[SCAN] Ca3ZnO4 [Pm-3m]: directionally averaged hole effective mass (harmonic mean) = 1.073 mₑ, relative energy E_rel (reference: Imm2 structure) = -55.69 meV/atom
[optB88-vdW] AlB7N8 [Pmm2] (remark: doubtful): directionally averaged hole effective mass (harmonic mean) = 1.274 mₑ